With r2SCAN-D4//ωB97X-D3(BJ), we obtain for the gas-phase abstraction WH2Cp2 + F → WHCp2 + HF (remark: the same calculation in ωB97M-V missed its lab check on activation energies; strong spin-orbit coupling is left out) an enthalpy of activation at 298 K (doublet pathway, from separated reactants) of -209.3 kJ mol⁻¹.
Calculations on the gas-phase protolysis HfH(CH3O)3 + H2 → HfH2(CH3O)2 + CH3OH with PW6B95-D3(BJ)//ωB97X-D3(BJ) (remark: the same calculation in ωB97M-V missed its lab check on activation energies; the saddle lies below the separated products) yield an activation enthalpy ΔH‡ at 298 K for the singlet pathway from isolated reactants of 137.3 kJ mol⁻¹.
With r2SCAN-D4//ωB97X-D3(BJ), we obtain for the gas-phase protolysis Pt(CH3)Cl(CO)2 + HCl → PtCl2(CO)2 + CH4 (remark: the same calculation in ωB97M-V missed its lab check on activation energies) an activation enthalpy ΔH‡ at 298 K for the singlet pathway from isolated reactants of 106.8 kJ mol⁻¹.
Calculations on the gas-phase abstraction SiCl(CH3)3 + CH3 → SiCl(CH2)(CH3)2 + CH4 with ωB97M-V//ωB97X-D3(BJ) (remark: this method missed its lab check on activation energies) yield an enthalpy of activation at 298 K (doublet pathway, from separated reactants) of 50.9 kJ mol⁻¹.
With ωB97M-V//ωB97X-D3(BJ), we obtain for the gas-phase reaction Hf(MeCp)2(CH3)2 + SiF(OH)(OSiH3)2 → Hf(OSiF(OSiH3)2)(MeCp)(CH3)2 + MeCpH (second reactant: a molecular model of a silanol beside a fluoride; surface modeled: silica; MeCpH: 1-methylcyclopentadiene) (remark: not checked against measurements; part of the path wasn't followed, so the barrier may be higher) an activation enthalpy ΔH‡ at 298 K for the singlet pathway from isolated reactants of 48.4 kJ mol⁻¹.
Calculations on the bimolecular gas-phase exchange SiBr₂(CH₃)₂ + Al(CH₃)₃ → SiBr(CH₃)₃ + Al(CH₃)₂Br with ωB97M-V//ωB97X-D3(BJ) (remark: not checked against measurements) yield an activation enthalpy ΔH‡ at 298 K for the singlet pathway from isolated reactants of 84.1 kJ mol⁻¹.
With ωB97M-V//ωB97X-D3(BJ), we obtain for the gas-phase abstraction Rh(EtCp)(cod) + CH3 → Rh(cyclo[C(CHCH3)CHCHCHCH])(cod) + CH4 (cod: 1,5-cyclooctadiene) (remark: this method missed its lab check on activation energies) an enthalpy of activation at 298 K (doublet pathway, from separated reactants) of 38.8 kJ mol⁻¹.
Calculations on the gas-phase abstraction Ru(Me-amd)2(CO)2 + OH → Ru(CH3NC(CH2)NCH3)(Me-amd)(CO)2 + H2O (Me-amd: N,N'-dimethylacetamidinate) with ωB97M-V//ωB97X-D3(BJ) (remark: this method missed its lab check on activation energies) yield an enthalpy of activation at 298 K (doublet pathway, from separated reactants) of -1.0 kJ mol⁻¹.
With r2SCAN-D4//ωB97X-D3(BJ), we obtain for the gas-phase ligand exchange HfF4 + SiH(CH3)3 → HfHF3 + SiF(CH3)3 (remark: not checked against measurements) an activation enthalpy ΔH‡ at 298 K for the singlet pathway from isolated reactants of 72.2 kJ mol⁻¹.
With ωB97M-V//ωB97X-D3(BJ), we obtain for the gas-phase protolysis SiH(N(CH3)2)(NH2)2 + NH3 → Si(N(CH3)2)(NH2)3 + H2 (remark: this method missed its lab check on activation energies) an activation enthalpy ΔH‡ at 298 K for the singlet pathway from isolated reactants of 139.9 kJ mol⁻¹.
With ωB97M-V//ωB97X-D3(BJ), we obtain for the gas-phase abstraction Co(Me-amd)2 + CH3 → Co(CH3NC(CH2)NCH3)(Me-amd) + CH4 (Me-amd: N,N'-dimethylacetamidinate) (remark: this method missed its lab check on activation energies) an activation enthalpy at 298 K (from separated reactants, quintet path) of 43.8 kJ/mol.
Calculations on the gas-phase oxidative addition Pt(acac)2 + CH3OH → PtH(CH3O)(acac)2 (acac: acetylacetonate) with PW6B95-D3(BJ)//ωB97X-D3(BJ) (remark: the same calculation in ωB97M-V missed its lab check on activation energies) yield an activation enthalpy ΔH‡ at 298 K for the singlet pathway from isolated reactants of 198.9 kJ mol⁻¹.
Calculations on the gas-phase ligand exchange Ti(N(CH3)2)3Cp + SiH2Cl2 → Ti(N(CH3)2)2CpCl + SiH2ClN(CH3)2 with r2SCAN-D4//ωB97X-D3(BJ) (remark: not checked against measurements) yield an activation enthalpy ΔH‡ at 298 K for the singlet pathway from isolated reactants of 26.3 kJ mol⁻¹.
With ωB97M-V//ωB97X-D3(BJ), we obtain for gas-phase Ni(dmap)2 + CH₃ ⟶ Ni(CH₃N(CH₃)CH₂CH(CH₂)O)(dmap) + CH₄ (dmap: 1-dimethylamino-2-propoxide) (remark: this method missed its lab check on activation energies) an enthalpy of activation at 298 K (doublet pathway, from separated reactants) of 53.3 kJ mol⁻¹.
Calculations on the gas-phase protolysis B(CH3)3 + N2H4 → B(CH3)2(NHNH2) + CH4 with CCSD(T)//ωB97X-D3(BJ) (remark: the same calculation in ωB97M-V missed its lab check on activation energies) yield an activation enthalpy ΔH‡ at 298 K for the singlet pathway from isolated reactants of 84.8 kJ mol⁻¹.
With r2SCAN-D4//ωB97X-D3(BJ), we obtain for the gas-phase ligand exchange Al(C2H5)3 + SiCl(CH3)3 → Al(C2H5)2Cl + Si(CH2CH3)(CH3)3 (remark: not checked against measurements) an activation enthalpy ΔH‡ at 298 K for the singlet pathway from isolated reactants of 74.9 kJ mol⁻¹.
With ωB97M-V//ωB97X-D3(BJ), we obtain for the gas-phase abstraction Si(CH3)4 + NH2 → Si(CH2)(CH3)3 + NH3 (remark: this method missed its lab check on activation energies) an enthalpy of activation at 298 K (doublet pathway, from separated reactants) of 33.2 kJ mol⁻¹.
With ωB97M-V//ωB97X-D3(BJ), we obtain for the gas-phase oxidative addition Pt(CH3)2(cod) + Cl2 → Pt(CH3)2(cod)Cl2 (cod: 1,5-cyclooctadiene) (remark: this method missed its lab check on activation energies) an activation enthalpy ΔH‡ at 298 K for the singlet pathway from isolated reactants of 103.2 kJ mol⁻¹.
Calculations on the protonolysis reaction SiH₂Cl₂(g) + CH₃CH₂OH(g) → SiH₂ClOCH₂CH₃(g) + HCl(g) with ωB97M-V//ωB97X-D3(BJ) (remark: this method missed its lab check on activation energies; part of the path wasn't followed, so the barrier may be higher) yield an activation enthalpy ΔH‡ at 298 K for the singlet pathway from isolated reactants of 28.2 kJ mol⁻¹.
Calculations on the protonolysis reaction Ta(NH₂)₂Cl₃(g) + NH₃(g) → Ta(NH₂)₃Cl₂(g) + HCl(g) with PBE0-D3(BJ)//ωB97X-D3(BJ) (remark: the same calculation in ωB97M-V missed its lab check on activation energies; the saddle lies below the separated products) yield an activation enthalpy ΔH‡ at 298 K for the singlet pathway from isolated reactants of 24.1 kJ mol⁻¹.
With ωB97M-V//ωB97X-D3(BJ), we obtain for the gas-phase silylation NbBr5 + SiHCl3 → Nb(SiCl3)Br4 + HBr (remark: not checked against measurements) an activation enthalpy ΔH‡ at 298 K for the singlet pathway from isolated reactants of 120.9 kJ mol⁻¹.
With r2SCAN-D4//ωB97X-D3(BJ), we obtain for the gas-phase oxidative addition Cu(hfac) + CH3OH → CuH(CH3O)(hfac) (hfac: hexafluoroacetylacetonate) (remark: the same calculation in ωB97M-V missed its lab check on activation energies; the saddle lies below the product) an activation enthalpy ΔH‡ at 298 K for the singlet pathway from isolated reactants of 34.6 kJ mol⁻¹.
With PBE0-D3(BJ)//ωB97X-D3(BJ), we obtain for the protonolysis reaction MoH₃Cl(g) + H₂(g) → MoH₄(g) + HCl(g) (remark: the same calculation in ωB97M-V missed its lab check on activation energies; the saddle lies below the separated products) an enthalpy barrier at 298 K with respect to the free reactants on the triplet potential energy surface of 128.3 kJ mol⁻¹.
With CCSD(T)//ωB97X-D3(BJ), we obtain for the protonolysis reaction SiH₂I₂(g) + CH₃CH₂OH(g) → SiHI₂OCH₂CH₃(g) + H₂(g) (remark: the same calculation in ωB97M-V missed its lab check on activation energies; its basis overbinds saddles with such heavy atoms, so the barrier is probably too low) an activation enthalpy ΔH‡ at 298 K for the singlet pathway from isolated reactants of 112.3 kJ mol⁻¹.
With ωB97M-V//ωB97X-D3(BJ), we obtain for the bimolecular gas-phase exchange Sn(C₂H₅)(CH₃)₃ + Zn(C₂H₅)₂ → Sn(C₂H₅)₂(CH₃)₂ + Zn(C₂H₅)(CH₃) (remark: not checked against measurements) an activation enthalpy ΔH‡ at 298 K for the singlet pathway from isolated reactants of 126.7 kJ mol⁻¹.
With PW6B95-D3(BJ)//ωB97X-D3(BJ), we obtain for the protonolysis reaction SiF(OCH₃)₃(g) + HF(g) → SiF₂(OCH₃)₂(g) + CH₃OH(g) (remark: the same calculation in ωB97M-V missed its lab check on activation energies) an activation enthalpy ΔH‡ at 298 K for the singlet pathway from isolated reactants of 44.7 kJ mol⁻¹.
Calculations on the protonolysis reaction WH₂(O)F₂(g) + H₂(g) → WH₃(O)F(g) + HF(g) with r2SCAN-D4//ωB97X-D3(BJ) (ωB97X-V for some structures) (remark: the same calculation in ωB97M-V missed its lab check on activation energies) yield an activation enthalpy ΔH‡ at 298 K for the singlet pathway from isolated reactants of 103.7 kJ mol⁻¹.
With ωB97M-V//ωB97X-D3(BJ), we obtain for the gas-phase ligand exchange NbBr5 + SiH2I2 → NbBr4I + SiH2BrI (remark: not checked against measurements) an activation enthalpy ΔH‡ at 298 K for the singlet pathway from isolated reactants of 64.7 kJ mol⁻¹.
Calculations on the gas-phase abstraction Cu(hfac)(vtms) + CH3 → Cu(Si(CH2)(CH3)2(CHCH2))(hfac) + CH4 (hfac: hexafluoroacetylacetonate, vtms: vinyltrimethylsilane, SiC5H12) with PW6B95-D3(BJ)//ωB97X-D3(BJ) (remark: the same calculation in ωB97M-V missed its lab check on activation energies) yield an enthalpy of activation at 298 K (doublet pathway, from separated reactants) of 32.5 kJ mol⁻¹.
Calculations on the gas-phase oxidative addition RhCp(CO) + HF → RhHCpF(CO) with r2SCAN-D4//ωB97X-D3(BJ) (remark: the same calculation in ωB97M-V missed its lab check on activation energies) yield an activation enthalpy ΔH‡ at 298 K for the singlet pathway from isolated reactants of -22.2 kJ mol⁻¹.
Calculations on the gas-phase abstraction Ru(CH3)Cp(CO)2 + NH2 → Ru(CH2)Cp(CO)2 + NH3 with r2SCAN-D4//ωB97X-D3(BJ) (remark: the same calculation in ωB97M-V missed its lab check on activation energies) yield an enthalpy of activation at 298 K (doublet pathway, from separated reactants) of -4.3 kJ mol⁻¹.
Calculations on the gas-phase ligand exchange AlHCl2 + SiH4 → AlH2Cl + SiH3Cl with CCSD(T)//ωB97X-D3(BJ) (remark: not checked against measurements) yield an activation enthalpy ΔH‡ at 298 K for the singlet pathway from isolated reactants of 82.2 kJ mol⁻¹.